We ran PBEsol on HSE06 geometries on the H–In complex (H(i)–In(Hf)) in m-hafnium oxide (charge -1, spin 1/2, about C1 symmetry, nucleus: Hf with 7 O at 2.04 to 2.24 Å, 3.54 Å from the atom with the most spin) (remark: this charge is never the stable one) and found that its net spin on the atom (in its Voronoi cell) is 0.016 electrons.
We ran HSE06 on r²SCAN geometries on a Zn atom (bonded to 4 O at 1.94 to 2.15 Å) in non-crystalline In–Ga–Zn oxide with [In]:[Ga]:[Zn] = 1:3:2 (defect-free quenched configuration #8) (remark: such values missed their lab check; a learned potential made the glass) and found that its quadrupole coupling C_Q of ⁶⁷Zn is 23.6 MHz.